Simulation summary

Within GGA-PBEsol, a two-dimensional crystal of Sn2TaSe6 is found to have a workfunction of 5.4 eV.

a fcc Cu(1 1 1) slab (16.5 Å film) was studied in PBEsol+D3(BJ), where its workfunction equals 4.9 eV. Experimentally, it has a work function of 4.94 eV (fcc, single crystal, (111) face, photoemission).

a Co3Fe(0 0 1) slab (P2/m) (8.1 Å film) was studied in GGA-PBEsol, where its workfunction equals 5.2 eV.

A (110) surface slab of GaLi2PTe (about 10 Å thick (on the ordered crystal's own axes), with Ag for the outermost Li) was studied in r²SCAN, where its workfunction equals 4.8 eV.

a VCsAs2Te7(1 0 0) slab (C2) (10.6 Å film) was studied in GGA-PBE, where its workfunction equals 4.4 eV.

Within GGA-PBEsol, a NbTiZrN3(0 1 0) slab (Imm2) (6.6 Å film) is found to have a workfunction of 2.6 eV.

Within r²SCAN, a (100) surface slab of PaSb2 (about 9 Å thick, with Pb for the outermost Sb) (remark: doubtful) is found to have a workfunction of 3.8 eV.

Within rSCAN, a (001) surface slab of RuTiGe (about 12 Å thick (on the ordered crystal's own axes)) is found to have a workfunction of 4.0 eV.

Within GGA-PBE, a (10-10) surface slab of NbMnAs2 (about 9 Å thick, with P for the outermost As) is found to have a workfunction of 4.7 eV.

Within GGA-PBEsol, a Cu2La(10-11) slab (P6/mmm) (5.3 Å film) is found to have a workfunction of 2.5 eV.

The (100) surface of K2PdAs2 (Cmcm) (9.9 Å film) was studied in r²SCAN, where its workfunction equals 2.9 eV.

Within GGA-PBEsol, a CsCl-type YAg(1 1 0) slab (12.7 Å film) is found to have a workfunction of 3.4 eV.

A (010) surface slab of In2Mg (about 9 Å thick ({001} on the underlying tetragonal axes), with Cd for the outermost In) was studied in GGA-PBEsol, where its workfunction equals 3.8 eV.

Within r²SCAN, a two-dimensional crystal of Ta2LiS4 (P-3m1) (2 layers) is found to have a workfunction of 5.9 eV.

An I atom occupying a Te lattice site (site 3 of 6) in a sheet of BiSb3Te6 (1 in 18) was studied in r²SCAN (remark: doubtful), where its workfunction equals 4.5 eV.

The (100) surface of MnP-type NiSi (Pnma) (13.0 Å film) was studied in GGA-PBEsol, where its workfunction equals 4.9 eV. Measurements on NiSi (Pnma) find a work function of 4.7 eV.

Within r²SCAN, the (100) surface of PtNiAl2 (P21) (14.2 Å film) is found to have a workfunction of 4.5 eV.

a NbWO4(0 1 0) slab (Cmmm) (3.5 Å film) was studied in GGA-PBEsol, where its workfunction equals 5.1 eV.

Within r²SCAN, an IrPd(10-11) slab (R-3m) (4.7 Å film) is found to have a workfunction of 5.2 eV.

a PdS2(0 1 0) slab (Pbca) (8.4 Å film) was studied in LDA, where its workfunction equals 5.2 eV.

Within GGA-PBE, Pb substituting for In in a sheet of InGaSSe (1 in 9) is found to have a workfunction of 4.5 eV.

a NiTiGe2(1 0 0) slab (Pmn21) (3.9 Å film) was studied in GGA-PBEsol, where its workfunction equals 4.5 eV.

Within GGA-PBEsol, the (111) surface of L12 Pd3Au (Pm-3m) (9.1 Å film) is found to have a workfunction of 5.4 eV.

A sheet of LuLaTe6 (Amm2) (2 layers) was studied in PBE+D3(BJ) (remark: doubtful), where its workfunction equals 4.9 eV.

a MoGeSi(1 1 0) slab (I4mm) (4.6 Å film) was studied in GGA-PBEsol, where its workfunction equals 4.3 eV.

A two-dimensional crystal of Nb2PdO3S3 (Cm) (1 layer) was studied in r²SCAN (remark: doubtful), where its workfunction equals 5.5 eV.

a PtCu3(1 1 1) slab (Pm-3m) (4.2 Å film) was studied in GGA-PBE (remark: doubtful: the k-mesh, or the interpolation on it, may be too coarse), where its workfunction equals 5.0 eV.

an ordered NbAs0.5P0.5(0 1 0) slab (Imm2) (8.5 Å film) was studied in RPBE, where its workfunction equals 4.4 eV.

an omega-phase Ti(10-10) slab (6.6 Å film) was studied in GGA-PBE, where its workfunction equals 3.6 eV. Experiment gives Ti (P63/mmc) a work function of 4.3 eV (approximate value).

Within GGA-PBEsol, a two-dimensional crystal of ordered Sn1.5Ge1.5H is found to have a workfunction of 4.3 eV.

Within GGA-PBEsol, a W2Hf2N5(0 1 0) slab (C2/m) (6.4 Å film) is found to have a workfunction of 2.9 eV.

Within PBE+U, a Cu3InO2(1 0 0) slab (P2) (13.7 Å film) is found to have a workfunction of 3.9 eV.